| formula | symmetry | system | method | remark | result |
|---|---|---|---|---|---|
| tetragonal mercury sulfide HgS (001) surface | P4_2/mnm, tetragonal | 12.5 Å thick | DFT-LDA | - | electron affinity χ 5.3 eV |
| Mo3Al2C | P4132 | - | DFT-LDA | doubtful: it includes the strain energy of another functional's geometry | heat of formation -0.2 eV/atom |
| Ta2WN3 | P3 | Sb substituting for W, 1 in 6 | HSE | doubtful | substitutional energy 3.1 eV |
| monoclinic I | P2/c, monoclinic | - | rVV10 | - | a 4.442 Å; b lattice parameter 4.713 Å; length of lattice vector c 8.920 Å |
| SnGe3Si6 | I-4m2 | In substituting for Si (next to 2 Ge and 2 Si), 1 in 30 | r²SCAN | - | a 3.978 Å; length of lattice vector c 28.32 Å; average bond length at the dopant site (4 nearest neighbors) 2.567 Å; volumetric strain based on volume per atom 1.170 % |
| EuAgSeF | - | (101)-oriented slab, approx. thickness 11 Å, Te instead of the outermost Se | HSE | - | ionisation energy 4.4 eV |
| monoclinic SO3 | P2_1/c, monoclinic | point defect Sn_{S}, 1/8 substitution | GW (G0W0 from r2SCAN) | - | calculated gap between the highest occupied and lowest unoccupied levels 3.974 eV |
| monoclinic Mn2CoS5O | Cm, monoclinic | - | rVV10 | - | heat of formation -0.7 eV/atom |
| tetragonal SrCaMg2Co2Ga4 | P4/mmm, tetragonal | - | r²SCAN | - | DOS within ~0.4 eV of E_F 0.305 states/eV per atom; electron spin polarization in an energy window around E_F 36.02 %; max. atomic spin moment m_s 0.916 Bohr magnetons |
| tetragonal Hf2AgPdCu2 intermetallic | I4/mmm, tetragonal | - | HSE | - | DOS within ~0.4 eV of E_F 0.295 states/eV per atom; enthalpy of mixing ΔH_mix from the P4/mmm end members HfPdCu and HfAgCu -22.20 meV atom⁻¹ |
| MgNi2H3 | Cmce | (110) surface, 6.0 Å film | r2SCAN+rVV10 | doubtful: it includes the strain energy of another functional's geometry | surface formation energy 1.3 J/m² |
| Sc2RuAgC | P4/mmm | Fe substituting for Ru, 1 in 6 | r²SCAN | - | substitutional energy 0.5 eV |